DFT results

surface step CH3C* ⟶ CH3* + C* on the silicon-terminated (112) facet of tetragonal WSi2 by harmonic transition-state theory on rev-vdW-DF2 (remark: this method missed its lab check on barriers) → log₁₀ of the forward rate constant kf (s⁻¹) at 200 °C -10.3, log₁₀ of the forward rate constant kf (s⁻¹) at 300 °C -6.2, log₁₀ of the forward rate constant kf (s⁻¹) at 400 °C -3.2
ZnGaInO4 (P2/m, #10), Al(Zn)-V(O), cations ordered, O site, first shell of 3 In + 1 Zn with mean distance 2.12 Å, m_tot = 1 μB at q = +2 and 0 μB at q = +1, metastable (not lowest-energy) state at q = +1 by HISS (remark: one charge is never the lowest (negative U); the pair isn't bound at some charges; such barriers missed their lab check, and real ones can be far lower) → classical barrier for electron capture at charge state +2 (configuration-coordinate diagram) 0.00 eV, ΔEb for e⁻ capture (Marcus), initial charge state +2 0.00 eV, classical hole capture barrier at charge +1 from the configuration coordinate diagram 0.99 eV, Marcus-theory energy barrier to hole capture, initial charge +1 1.16 eV
a 2-atom W cluster on Si(110), with one H on each top Si atom, lowest form found, including any reaction with the surface by rev-vdW-DF2 (remark: the same calculation in r2SCAN+rVV10 missed its lab check; it reacts with the surface, and a lower structure may well be missing) → energy gain per atom on clustering of isolated adatoms (positive if clustering is favorable) 0.28 eV, formation energy per metal atom (reference: bulk metal) 3.09 eV, average binding energy per atom of the supported cluster, free-atom reference (positive = bound) 5.64 eV
ion-pair production in the gas phase (e + NbCl4(NCO) → NbCl3(NCO)⁺ + Cl⁻ + e) by B2GP-PLYP-D3(BJ)//ωB97X-D3(BJ) (remark: not checked against measurements) → thermodynamic threshold energy at 0 K 7.01 eV